Within HSE06 hybrid DFT, a Ga atom occupying an Al lattice site complexed with a Ge atom occupying an Al lattice site in α-Al$_{2}$O$_{3}$ (charge 0, spin 1/2, about C3 symmetry, nucleus: Al with 6 O at 1.84 to 1.98 Å, 3.59 Å from the atom with the most spin, mean of 3 alike) (remark: this charge is never the stable one; the isotropic part lacks core polarization) is found to have a smallest-magnitude principal value of the ²⁷Al hyperfine tensor of 5.82 MHz, a ²⁷Al principal hyperfine constant A$_{ii}$ (middle in magnitude) of 6.23 MHz and a ²⁷Al principal hyperfine constant A$_{ii}$ (largest in magnitude) of 7.88 MHz.

gaseous KC3H9OSi in the saturated vapor over solid K4(OSiMe3)4 (molecular crystal, SG F$\bar{4}$3c, 2 f.u./primitive cell) was studied in r2SCAN+rVV10//rev-vdW-DF2 (remark: the same calculation in rev-vdW-DF2 missed its lab check on differences between like compounds; melting and decomposition are ignored), where its mole fraction x at the 1 Torr vapor-pressure temperature equals 9.9e-07.

Within HSE06-D3(BJ)//r2SCAN+rVV10, a neutral Pb atom on Si's site in clean Si(001)-2×1, with its top two layers of Ge (2.36 nm² cell) (remark: r2SCAN+rVV10 missed its lab check; includes a rearrangement of the surface) is found to have an E$_{seg}$(9→3), site below a dimer row, negative = favourable of -0.31 eV.

A Zn atom (bonded to 4 O at 1.90 to 1.99 Å) in amorphous Ga-Zn oxide (Ga:Zn = 1:1) (defect-free, quenched sample 6) was studied in r2SCAN with semicore states (remark: such values missed their lab check; a learned potential made the glass), where its ⁶⁷Zn C_Q equals -9.9 MHz.

Within PBEsol on HSE06 geometries, a S atom occupying an O lattice site complexed with a Zr atom occupying a Hf lattice site in monoclinic HfO$_{2}$ (charge +1, spin 1/2, on the O site with 3 Hf at a mean 2.08 Å, about C1 symmetry, nucleus: Hf with 6 O at 2.05 to 2.25 Å and 1 S at 2.43 Å, 2.43 Å from the atom with the most spin) (remark: this charge is never the stable one; the isotropic part lacks core polarization) is found to have a ¹⁷⁷Hf Fermi contact hyperfine interaction of 10.0 MHz and a ¹⁷⁷Hf dipolar HFC A$_{dip}$ (A∥ = A$_{iso}$ + 2A_dip) of 3.30 MHz.

Within LC-ωPBE-D3(BJ)/SMD//B3LYP-D4, the breaking of the Al-O bond by HCl(aq) in aluminum silicate modeled as the cluster Al(OH)$_{2}$(H$_{2}$O)-OSi(OH)$_{3}$ (via initial addition of the incoming ligand to the metal, 1 M etchant as a preformed complex, 3 added explicit waters) (remark: this method missed its lab check; includes the metal's uptake of water; the metal may hold too few waters; forms with a further bridge, which can be much lower, were left out) is found to have a ΔG of the reactant complex vs. separated reactants (25 °C) of -43.1 kJ mol⁻¹.

Within PBEsol on HSE06 geometries, a Ru atom occupying an Al lattice site in AlN (charge -1, spin 1, about C3v symmetry, nucleus: Al with 4 N at 1.85 to 1.92 Å, 2.92 Å from the atom with the most spin, mean of 3 alike) (remark: the ground state is unsure; the isotropic part lacks core polarization) is found to have an isotropic hyperfine parameter a for ²⁷Al of -1.30 MHz and a ²⁷Al anisotropic hyperfine constant b (A∥ = a + 2b) of 0.69 MHz.

Within HSE06 hybrid DFT, a Zr atom occupying a Si lattice site complexed with interstitial H in α-quartz SiO$_{2}$ (space group P3$_{2}$21, trigonal) (total magnetic moment 0 μB for q = +1 and 1 μB for q = 0) (remark: one charge is never the lowest (negative U); such energies were too low in their lab check) is found to have a vertical transition energy for radiative electron capture, initial charge state +1 of 0.81 eV, a vertical optical transition energy for electron ionization at q = 0 of 3.60 eV, a vertical emission energy for radiative hole capture at charge state 0 of 4.22 eV and a vertical optical transition energy for hole ionization at q = +1 of 7.01 eV.

The etch step O2(g) → O (on 1 Mo and 1 S) + O (on 3 Mo) (O2 breaking its O-O bond) on monolayer MoS$_{2}$ with one in 16 top-layer S atoms missing (cell area 1.40 nm²) was studied in transition-state theory on RPBE//r2SCAN+rVV10 (remark: not checked against measurements; a lower path may exist; a spin crossing wasn't calculated), where its common logarithm of the rate coefficient in s⁻¹ for crossing the barrier from the adsorbed state at 25 °C equals -1.1, its common logarithm of the rate coefficient in s⁻¹ for crossing the barrier from the adsorbed state at 250 °C equals 5.1 and its common logarithm of the rate coefficient in s⁻¹ for crossing the barrier from the adsorbed state at 600 °C equals 8.5.

the product complex of the gas-phase reaction Hf(MeCp)2(CH3)2 + Si(OH)(CH3)(OSiH3)2 → Hf(OSi(CH3)(OSiH3)2)(MeCp)(CH3)2 + MeCpH (singlet; second reactant: a molecular model of a silanol beside a methyl; surface modeled: a low-k organosilicate; MeCpH: 1-methylcyclopentadiene) was studied in PW6B95-D3(BJ)//ωB97X-D3(BJ) (remark: not checked against measurements), where its H(298 K) − ΣH(free reactants, 298 K) equals -42.0 kJ mol⁻¹.

Within PBEsol ΔSCF on r2SCAN+rVV10 geometries, a C atom (bonded to 2 H, N and C) of intact adsorbed HNEtMe on clean (111) surface of iridium (surface concentration Γ = 0.98 nm⁻²) (remark: not checked against measurements) is found to have a core-level C 1s binding-energy shift (relative to C bonded to 2 H, N and C in gaseous HNEtMe, after adding the adsorbate-free surface's work function) of -0.27 eV.

Within r2SCAN on HSE06 geometries, Mn on Ga's site next to interstitial H in wurtzite GaN (space group P63mc) (charge 0, spin 5/2, about C3v symmetry, nucleus: H with 1 N at 1.01 Å and 1 Mn at 1.90 Å, part of the defect, 1.9 Å from the atom with the most spin) is found to have a ¹H isotropic hyperfine coupling constant of -4.92 MHz, a ¹H dipolar hyperfine coupling T (A∥ = a$_{iso}$ + 2T) of 12.9 MHz and a N↑ − N↓ in the atom's Voronoi cell of 0.123 electrons.

An O atom (neighbours Ga at 1.83 Å (which has 4 O), Ga at 1.84 Å (4 O), Zn at 1.94 Å (4 O); 2.25 Å from the defect) at an O vacancy (charge 0; the missing O was bonded to 2 Ga and 1 Zn; nearest metals Ga at 1.4 Å, Ga at 1.7 Å, Zn at 2.3 Å, Ga at 3.1 Å and Ga at 3.1 Å) in amorphous gallium-zinc oxide (2:1 Ga:Zn) was studied in LAK ΔSCF on r2SCAN geometries (remark: not checked against measurements; a learned potential made the glass), where its O 1s BE shift vs. mean O BE of the defect-free film equals 0.32 eV.

Iron impurity on a germanium site at a pure-edge Lomer dislocation in Ge (space group Fd$\bar{3}$m, cubic) (Burgers vector 1/2⟨110⟩, line along ⟨110⟩, glide plane (001), core structure: 5/7 ring, one defect per 16.1 Å of line) was studied in HSE06 on r2SCAN geometries (remark: the same calculation in r2SCAN missed its lab check in Si; may be much too strong, as the cell's other dislocations add to the shear; an electronic state is unsure; the crystal between the cell's cores is strongly sheared), where its segregation energy to the dislocation with E$_{F}$ at VBM + 0.05 eV, sign chosen so that positive means attraction equals 0.87 eV and its segregation energy to the dislocation with E$_{F}$ at VBM + 0.14 eV, sign chosen so that positive means attraction equals 0.96 eV.

the reaction Si(OCH$_{3}$)$_{4}$(g) + SiH$_{3}$N(CH$_{3}$)$_{2}$(g) → Si(N(CH$_{3}$)$_{2}$)(OCH$_{3}$)$_{3}$(g) + SiH$_{3}$OCH$_{3}$(g) (ligand exchange) was studied in PW6B95-D3(BJ)//ωB97X-D3(BJ) (remark: not checked against measurements), where its enthalpy change at 298 K from the separated reactants to the singlet activated complex of step 1 of 2 equals 32.7 kJ mol⁻¹.

RuSi (space group Pm$\bar{3}$m, cubic) (relaxed shear on the (110) plane in the [001] direction at a fixed hydrostatic pressure of −2 GPa, stress and strain measured from equilibrium at that pressure) was studied in RPBE (remark: not checked against measurements; in r2SCAN an instability sets in before the peak), where its ideal shear strength τ$_{max}$ (first peak of true stress vs. strain) equals 13.7 GPa and its engineering shear strain γ at the ideal shear strength equals 28 %.

Within HSE06 (partly with r2SCAN force constants) + T-matrix, a C atom occupying a Te lattice site in ZnTe (defect charge of -2) (remark: not checked against measurements; the defect's scattering is probably a little low; a charged defect's resonance can depend on the cell's size) is found to have a lowest phonon resonance frequency (sharp or broad resonance) in the scattering phase shifts of 2.4 THz.

an interstitial Fe atom close to the interface between SiO$_{2}$ and Si(001) (model no. 2) (1.5 Å into the Si from interface 1, bonded to 4 O at charge +2, bonded to 6 Si at charge -2, Fermi level at the VBM of Si, against bcc Fe) was studied in HSE06 hybrid DFT (remark: one site in one model; includes a wider rearrangement of the stack; the defect moves or rebonds away from this site; a charge may be bound only by the small cell; a hybrid's energy for a metal is a doubtful reference; not checked against measurements), where its ΔE$_{f}$, charge state +1 equals 1.04 eV.

The band of the bend of CH bonded to two C and Ru (mixed with the skeletal bend at Ru bonded to 10 C; skeletal bend at CH bonded to two C and two Ru; the 6th highest in wavenumber of 6 such; one mode per cell) at the reacting site after the step RuCp2 → C10H9Ru* + H* (RuCp2 dissociates at a C-H bond of a ring) on clean (0001) surface of ruthenium (1.0 nm² surface cell) was studied in DFT (PBEsol) (remark: such values missed their lab check in r2SCAN+rVV10; the product may have lower forms), where its harmonic vibrational wavenumber ν̃ equals 771 1/cm.

ZrC (space group Fm$\bar{3}$m, cubic) (under uniaxial tension along [100], all other stress components relaxed) was studied in DFT (PBEsol) (remark: not checked against measurements; in r2SCAN an instability sets in before the peak), where its nominal tensile strain at the stress maximum equals 20 %.

substitutional Sc at the Al site 2.7 Å below the Al-terminated γ-TiAl(110) surface (indexed on the four-atom unit cell) was studied in rev-vdW-DF2 (remark: this method missed its lab check on pure metals), where its Sc_Al defect formation energy with chemical potentials from solid Sc and solid Al equals 1.47 eV and its segregation energy E$_{seg}$ with respect to the same type of site at a depth of 5.5 Å (negative if this site is favoured) equals -0.05 eV.

Within HSE06 on r2SCAN geometries, a Ga atom (bonded to 4 O; 3.78 Å from the defect) at an O vacancy holding one H (charge +1; as H on metal; the missing O was bonded to 3 Ga; nearest metals Ga at 1.7 Å, Ga at 1.8 Å, Ga at 2.6 Å, Ga at 3.3 Å and Ga at 3.4 Å) in amorphous gallium-zinc oxide (5:1 Ga:Zn) (remark: such values missed their lab check; a learned potential made the glass; includes a lasting rearrangement of the glass) is found to have a ⁷¹Ga C_Q of -21.7 MHz.

Within optB88-vdW//rev-vdW-DF2, the reaction SiH4* → SiH3* + H* on Ni/Si-terminated NiSi(111) precovered with 6.9 Cl per nm² (1.16 nm² cell) (remark: the same calculation in rev-vdW-DF2 missed its lab check on clean surfaces' barriers; the layer rearranges into a higher form than its reference, and a lower one may exist) is found to have a reverse activation energy relative to the separately adsorbed products of 0.55 eV.

Within binary-encounter-Bethe (BEB) theory on Hartree-Fock orbitals with an ωB97M-V threshold, gaseous BMe2(dmae) (name: (2-dimethylaminoethoxy)dimethylborane) (remark: this method missed its lab check) is found to have a maximum total electron-impact ionization cross section of 21.4 Å².